[r2SCAN+rVV10] Hf (0001) on a zinc blende-type BN (110) substrate: spacing = 1.86 Å
[r2SCAN+rVV10] Au (001) on a SrF2 (111) substrate: spacing = 2.68 Å
[r2SCAN+rVV10] W (110) on a B-terminated MgB2 (10−14) substrate: spacing = 1.34 Å
[r2SCAN+rVV10] Ir (111) on a Ti-terminated CaTiO3 (010) substrate: spacing = 2.08 Å
[r2SCAN+rVV10] Ir (111) on a SrO-terminated SrTiO3 (001) substrate (remark: the interface didn't stay intact): spacing = 2.34 Å
[r2SCAN+rVV10] In(101) on Ni2B(101) (CuAl2 structure): spacing = 1.69 Å
[r2SCAN+rVV10] Pt3Sn (111) on a BeO (10−10) substrate: spacing = 2.48 Å
[r2SCAN+rVV10] CuPd(110) on CoSi2(110) (fluorite structure): spacing = 1.99 Å